{"formula": "monoclinic hafnium oxide", "case": "copper dopant on a hafnium site, N↑ − N↓ equivalent to 1 μB at q = 0 and 2 μB at q = -1, higher-lying local minimum at q = -1", "xc": "HISS", "remark": "the same atoms are lower as another defect; this method missed its lab check", "(−1/0) level relative to the valence band maximum [eV]": 1.50, "(−1/0) level's depth below the conduction band minimum [eV]": 5.08}
{"formula": "H at an interstitial site in amorphous In-Ga-Zn oxide (In:Ga:Zn = 2:2:1 at. ratio)", "case": "number of atoms: 168, sample index: 6", "xc": "HISS", "remark": "a learned potential made the glass; not checked against measurements", "E_CBM − ε(+1/-1) for the lowest-energy site at each q (hydride only at q = -1) [eV]": -0.34, "(+1/-1) charge transition level below the conduction band minimum, between the most stable site of each charge state [eV]": -0.22}